DFT results

K2MgZnF6 (Fm-3m)
functional: PBE
remark: doubtful: it includes the strain energy of another functional's geometry
energy of mixing from KZnF3 and KMgF3 in the Pm-3m structure: 1.108 meV/atom

TiRhIrAl (P4mm)
functional: PBEsol
density of states within about 0.2 eV of the Fermi level: 0.790 states/eV per atom
mean Fermi velocity: 3.064 10⁵ m/s
Drude plasma energy (mean over directions): 4.307 eV
Drude plasma energy (in the basal plane): 5.054 eV
Drude plasma energy (along c): 2.136 eV
resistivity times mean free path, ρλ (mean over directions): 10.25 10⁻¹⁶ Ω m²